At the r²SCAN+rVV10 shifted to the HSE06 gap level, the rubidium thallium chloride Rb₄TlCl₅ [I4/m, No. 87] shows a refractive index at long wavelengths of 1.66, an electronic permittivity of 2.75, a refractive index at 589 nm of 1.69, a birefringence at long wavelengths of 0.010, a birefringence at 589 nm of 0.014 and a Abbe number of 31. At the r²SCAN+rVV10 shifted to the HSE06 gap level, C12H12BBrCdN8 [P4/n] shows a refractive index at long wavelengths of 1.75, an electronic permittivity of 3.07, a refractive index at 589 nm of 1.78, a birefringence at long wavelengths of 0.047, a birefringence at 589 nm of 0.051 and a Abbe number of 34. According to r²SCAN shifted to the HSE06 gap, the lithium europium oxide LiEuO₂ [Pnma, No. 62] has a refractive index at long wavelengths of 1.93, an electronic permittivity of 3.72, a refractive index at 589 nm of 2.00, a birefringence at long wavelengths of 0.137, a birefringence at 589 nm of 0.162 and a Abbe number of 17. At the r²SCAN+rVV10 shifted to the HSE06 gap level, C₃H₁₀Cl₅Hg₂N [P-1, No. 2] shows a refractive index at long wavelengths of 1.76, an electronic permittivity of 3.09, a refractive index at 589 nm of 1.79, a birefringence at long wavelengths of 0.128, a birefringence at 589 nm of 0.140 and a Abbe number of 29. At the r²SCAN+rVV10 shifted to the HSE06 gap level, H8 N3 O2 P1 [P2₁/c, No. 14] shows a refractive index at long wavelengths of 1.55, an electronic permittivity of 2.40, a refractive index at 589 nm of 1.56, a birefringence at long wavelengths of 0.027, a birefringence at 589 nm of 0.027 and a Abbe number of 72. According to r²SCAN shifted to the HSE06 gap, the gold scandium tin sulfide AuScSnS₃ [Pnma, No. 62] has a refractive index at long wavelengths of 3.27, an electronic permittivity of 10.7, a refractive index at 589 nm of 4.03, a birefringence at long wavelengths of 0.193, a birefringence at 589 nm of 0.785 and an onset of direct absorption at 1 per μm of 1.66 eV. At the r²SCAN+rVV10 shifted to the HSE06 gap level, C₉H₃N₃ [C2/c, No. 15] shows a refractive index at long wavelengths of 1.85, an electronic permittivity of 3.40, a refractive index at 589 nm of 1.92, a birefringence at long wavelengths of 0.555, a birefringence at 589 nm of 0.637 and a Abbe number of 14. According to r²SCAN shifted to the HSE06 gap, the thallium copper titanium selenide TlCuTiSe₃ [P2₁/m, No. 11] has a refractive index at long wavelengths of 3.44, an electronic permittivity of 11.8, a refractive index at 589 nm of 3.89, a birefringence at long wavelengths of 0.463, a birefringence at 589 nm of 0.801 and an onset of direct absorption at 1 per μm of 1.05 eV.